PBEsol predicts that the neutral Lu vacancy (V_Lu) (site 4 of 4) in Ca3Lu4O9 (calcium lutetium oxide) (space group R3, rhombohedral) (32-atom cell) has a net spin moment of the cell of 3 μB and a largest spin moment on one atom of 0.349 μB.
AM05 gives a substitutional Si impurity at the As site (Si_As) in MgBaAsF (space group P4/nmm, tetragonal) (1 in 8) (remark: doubtful) a net spin moment of the cell of 0.332 μB and a largest spin moment on one atom of 0.054 μB.
r2SCAN gives a neutral Os-on-Li antisite (6-fold site) in Li4OsH6 (space group R-3c) (44-atom cell) a net spin moment of the cell of 1 μB and a largest spin moment on one atom of 0.405 μB.
LDA predicts that the neutral S vacancy (V_S) (site 3 of 4) in pseudo-hollandite Cr5TlS8 (28-atom cell) (remark: not the ground state) has a net spin moment of the cell of 31.98 μB and a largest spin moment on one atom of 3.673 μB.
r2SCAN predicts that a substitutional Ta impurity at the Ca site (Ta_Ca) in orthorhombic calcium zirconium trioxide (1 in 8) has a net spin moment of the cell of 1 μB and a largest spin moment on one atom of 0.363 μB.
r2SCAN gives I substituting for Te (5-fold site) in Ba2SnTe3 (space group P-1) (1 in 18) (remark: doubtful) a net spin moment of the cell of 0.000 μB and a largest spin moment on one atom of 0.000 μB.
r²SCAN+D3(BJ)-ATM predicts that a substitutional Au impurity at the Zn site (Au_Zn) (4-fold site) in Zn2VO4 (zinc vanadium oxide) (space group Imma, orthorhombic) (1 in 8) has a net spin moment of the cell of 3 μB and a largest spin moment on one atom of 0.718 μB.
r²SCAN+rVV10 gives a substitutional Pt impurity at the Al site (Pt_Al) in AgAlO2 (silver aluminium oxide) (space group P63/mmc, hexagonal) (12.5% Pt) (remark: doubtful) a net spin moment of the cell of 0.181 μB and a largest spin moment on one atom of 0.086 μB.
LDA predicts that a substitutional Nb impurity at the Ge site (Nb_Ge) in ilmenite-type zinc metagermanate (space group R-3, rhombohedral) (1 in 8) (remark: doubtful: the moment doesn't fit the electron count, so bands are partly filled on this k-mesh) has a net spin moment of the cell of 0.882 μB and a largest spin moment on one atom of 0.494 μB.
r2SCAN predicts that the neutral Al vacancy (V_Al) (next to 4 As) in Al3As2Sb (space group P63mc, hexagonal) (48-atom cell) (remark: doubtful: the moment doesn't fit the electron count, so bands are partly filled on this k-mesh) has a net spin moment of the cell of 0.778 μB and a largest spin moment on one atom of 0.247 μB.
r2SCAN predicts that the neutral Rh vacancy (V_Rh) in Ti-Rh-Co compound Ti4RhCo (space group P4/mmm, tetragonal) (24-atom cell) (remark: doubtful) has a net spin moment of the cell of 1.641 μB.
PBEsol+D3 predicts that a neutral N interstitial in GeSi5N8 (space group I-4) (28-atom cell) has a net spin moment of the cell of 1 μB and a largest spin moment on one atom of 0.188 μB.
PBEsol predicts that neutral O in an interstitial position (O_i) in CoHfF6 (cobalt hafnium fluoride) (space group R-3, rhombohedral) (32-atom cell) has a net spin moment of the cell of 14 μB and a largest spin moment on one atom of 2.845 μB.
r2SCAN gives a substitutional Si impurity at the Ga site (Si_Ga) in GaVO4 (gallium orthovanadate) (space group Pnc2, orthorhombic) (25% Si) a net spin moment of the cell of 1 μB and a largest spin moment on one atom of 0.764 μB.
mBEEF gives a substitutional W impurity at the Cu site (W_Cu) in 3R-CuLaO2 (1 in 8) a net spin moment of the cell of 1 μB.
PBEsol gives a substitutional Ga impurity at the Pb site (Ga_Pb) (site 1 of 3) in SrPb3Ti4O12 (strontium lead titanium oxide) (space group Amm2, orthorhombic) (1 in 6) (remark: doubtful: it relaxed to a cell whose proportions differ from the given one's by over 8%) a net spin moment of the cell of 1 μB and a largest spin moment on one atom of 0.212 μB.